B19 TiPt in Pmma, (001) surface, 4.8 Å film | PBEsol | surface energy σ 1.91 J m-2
WC-type MoP (11-20) surface, 9.6 Å film | PBEsol | surface energy σ 2.75 J m-2
CdZn$_{4}$S$_{3}$Te$_{2}$ (11-20) surface in R3m, 4.1 Å film | PBE | surface energy σ 0.15 J m-2
B$_{3}$AlP$_{2}$As$_{2}$ (0 1 0) surface in Cm, 5.1 Å film | PET-OMat-S+D3(BJ) (machine-learned potential) | surface energy σ 1.29 J m-2
zinc-blende BP in F-43m, (110) surface, 20.9 Å film | r2SCAN+rVV10 | surface energy σ 2.33 J m-2
ordered In₀.₂₅Ga₀.₂₅Al₀.₅P in No. 156, (11-20) surface, 7.8 Å film | PBEsol | surface energy σ 0.74 J m-2
ordered Hf$_{0.5}$Ti$_{0.5}$O$_{2}$ (1 0 0) surface in C2, 7.3 Å film | PBE (remark: doubtful: it includes the strain energy of another functional's geometry) | surface energy σ 0.93 J m-2
PbGeSSe (1 0 0) surface in Pmn2$_{1}$, 4.1 Å film | LDA (remark: doubtful: it includes the strain energy of another functional's geometry) | surface energy σ 0.37 J m-2
RuCoSi$_{2}$ (0 0 1) surface in P2$_{1}$, 9.1 Å film | PBE (remark: doubtful: it includes the strain energy of another functional's geometry) | surface energy σ 1.86 J m-2
AgAl (1 0 0) surface in P2/m, 8.6 Å film | PBE | surface energy σ 0.90 J m-2
Hf$_{2}$TaC$_{3}$ (0 0 1) surface in I4/mmm, 13.6 Å film | PBE (remark: doubtful: it includes the strain energy of another functional's geometry) | surface energy σ 1.71 J m-2
hexagonal close-packed Ir (0001) surface, 20.0 Å film | PBE | surface energy σ 2.20 J m-2
CsCl-type NiAl (1 1 0) surface, 12.1 Å film | LDA | surface energy σ 2.05 J m-2
MnFeNi (1 1 0) surface in Pmmm, 4.0 Å film | r2SCAN (remark: doubtful: it includes the strain energy of another functional's geometry) | surface energy σ 1.69 J m-2
ordered W$_{0.8}$Mo$_{0.2}$ (0 1 0) surface in Fmmm, 9.0 Å film | PET-OMAD-S (machine-learned potential) | surface energy σ 3.38 J m-2
TiB (0 1 0) surface in Pnma, 4.6 Å film | PET-MAD-S 1.6 (machine-learned potential) | surface energy σ 3.29 J m-2
MgAg (1 1 0) surface in Pm-3m, 9.1 Å film | EAM (force field) | surface energy σ 0.53 J m-2
HfTaNbC$_{3}$ (0 1 0) surface in Imm2, 4.5 Å film | r2SCAN | surface energy σ 1.88 J m-2
Ga$_{2}$AlPAs$_{2}$ (11-20) surface in P3m1, 4.0 Å film | PBE | surface energy σ 0.51 J m-2
ordered W$_{0.25}$Mo$_{0.75}$ (0 1 0) surface in Cmmm, 11.1 Å film | LDA (remark: doubtful: it includes the strain energy of another functional's geometry) | surface energy σ 3.29 J m-2
ceria (CeO2) in Fm-3m, (111) surface, 6.3 Å film | RPBE | surface energy σ 0.51 J m-2 [measured: CeO2 (Fm-3m): mean surface energy 0.86 J/m² (surface enthalpy, hydrated surface, averaged over facets, calorimetry on nanoparticles)]
InAlP2 in P-4m2, (100) surface, 18.0 Å film | r2SCAN | surface energy σ 0.85 J m-2
AuIn2Sb2 in P2/c, (001) surface, 5.7 Å film | PBE+D3(BJ) (remark: doubtful: it includes the strain energy of another functional's geometry) | surface energy σ 0.58 J m-2
RhAl3 in Pm-3m, (111) surface, 13.3 Å film | PBEsol | surface energy σ 0.77 J m-2